Simulation summary

[MACE-MPA-0 (machine-learned potential)] BaZnSeS (space group P2/m, monoclinic): bulk modulus = 23 GPa
[PET-MAD-S 1.6 (machine-learned potential)] Y5AgSe3S (space group Cm): bulk modulus = 74 GPa